Q: What does DFT-PBE give for HfSnS4 (R-3m, #166)?
A: The density of states within about 0.2 eV of the Fermi energy is 0.550 states/eV per atom.

Task: estimate the DFT-PBEsol result for PbSnCdSe3 (I4mm, #107) (with the lattice vectors of PbSnCdS3).
Answer: density of states within about 0.2 eV of the Fermi energy 0.106 states/eV per atom